* monoclinic InGaZnO₄ (IGZO) (space group #10), O-Hf pair (Oᵢ–Hf_In), Ga and Zn ordered in rows, charge +2, spin 1/2, on the In site with 6 O at a mean 2.19 Å, about Cs symmetry, nucleus: O with 1 O at 1.32 Å, 1 Ga at 2.22 Å and 1 Hf at 2.30 Å, part of the defect and with the most spin: DD-PBE0 on HSE06 geometries isotropic ¹⁷O hyperfine coupling a -43.7 MHz, axial ¹⁷O hyperfine coupling b (A∥ = a + 2b) -91.4 MHz, net spin on the atom (in its Voronoi cell) 0.521 electrons
* amorphous SiO2 with 4.1 OH per nm², reaction [C4H9O3P]H* + Ru(EtCp)(dmpd) → [C4H9O3P]Ru(EtCp)* + Hdmpd (Ru(EtCp)(dmpd) = (2,4-dimethylpentadienyl)(ethylcyclopentadienyl)ruthenium) at a full inhibitor layer of butylphosphonic acid (bound by BuPO3H2 + OH* → PC4H10O3* + H2O; 3.4 per nm²), less one molecule per cell,, 1.45 nm² cell: optB88-vdW//r²SCAN+rVV10 (remark: not checked against measurements; one patch of a glass that a learned potential made; the slab has a lower form) reaction energy (from the separated reactants to the adsorbed products) -1.61 eV, reaction energy (from the separated reactants to the separated products) 0.41 eV